1. a-InGaZnO (In:Ga:Zn = 3:2:1), Zn atom (bonded to 4 O; 2.29 Å from the defect) at interstitial H (charge -1; as H on metal; nearest metals In at 1.9 Å, In at 1.9 Å, Zn at 2.3 Å, In at 2.7 Å and Ga at 3.3 Å): r²SCAN (remark: not checked against measurements; a learned potential made the glass; usually not the lowest form at this charge; without the cell's charged background, about 0.2 eV higher per unit of positive charge; with the core hole its sign may differ) ΔE$_B$(Zn 1s, initial state) with respect to the pristine-film Zn average 0.40 eV, Zn 1s binding energy shift without final-state effects, relative to the same atom in the absence of the defect 0.09 eV